Task: estimate the HSE06 result for Tb2SnSe4 [P2/m].
Answer: ε∞ 7.76, lowest zone-centre optical mode frequency 40 1/cm and highest zone-centre vibrational frequency including the LO shift 207 1/cm

Q: What does HSE06 give for Lu2Si2O7 [C2/m]?
A: The ε∞ is 2.97, the lowest zone-centre optical mode frequency is 91 1/cm and the highest zone-centre vibrational frequency including the LO shift is 1174 1/cm.

Q: What does r2SCANh give for Sn3Mg2O8 [P6_3mc]?
A: The ε∞ is 3.38, the lowest zone-centre optical mode frequency is 77 1/cm and the highest zone-centre vibrational frequency including the LO shift is 698 1/cm.

Q: What does r²SCAN give for Al3BN4 [Pmn21]?
A: The ε∞ is 4.40, the lowest zone-centre optical mode frequency is 251 1/cm and the highest zone-centre vibrational frequency including the LO shift is 1012 1/cm.

Q: What does r2SCANh give for PbSb2O6-type SrSb2O6 [P-31m]?
A: The ε∞ is 3.13, the lowest zone-centre optical mode frequency is 127 1/cm and the highest zone-centre vibrational frequency including the LO shift is 711 1/cm.

Q: What does r²SCAN give for Hf15SiO32 [P1]?
A: The ε∞ is 4.46, the lowest zone-centre optical mode frequency is 77 1/cm, the highest zone-centre vibrational frequency including the LO shift is 826 1/cm and the average frequency of the IR-active modes is 260 1/cm.

Task: estimate the r²SCAN result for AlZn2CuTe4 [I-4].
Answer: ε∞ 8.21, lowest zone-centre optical mode frequency 60 1/cm, highest zone-centre vibrational frequency including the LO shift 325 1/cm and average frequency of the IR-active modes 185 1/cm

Task: estimate the r²SCAN result for barium indate (Ba2In2O5) [Ima2].
Answer: ε∞ 4.16, lowest zone-centre optical mode frequency 80 1/cm, highest zone-centre vibrational frequency including the LO shift 643 1/cm and average frequency of the IR-active modes 170 1/cm

Task: estimate the r²SCAN result for SmAlO3 [Pnma].
Answer: ε∞ 4.09, lowest zone-centre optical mode frequency 83 1/cm, highest zone-centre vibrational frequency including the LO shift 760 1/cm and average frequency of the IR-active modes 229 1/cm

Task: estimate the r²SCAN result for lutetium oxysulfide (Lu2O2S) [P-3m1].
Answer: ε∞ 4.88, lowest zone-centre optical mode frequency 103 1/cm and highest zone-centre vibrational frequency including the LO shift 553 1/cm

Q: What does r2SCANh give for SrCrO4 [P21/c]?
A: The ε∞ is 3.27, the lowest zone-centre optical mode frequency is 62 1/cm and the highest zone-centre vibrational frequency including the LO shift is 1039 1/cm.

Q: What does r2SCANh give for AgErBaS3 [C2/m]?
A: The ε∞ is 5.69, the lowest zone-centre optical mode frequency is 21 1/cm and the highest zone-centre vibrational frequency including the LO shift is 300 1/cm.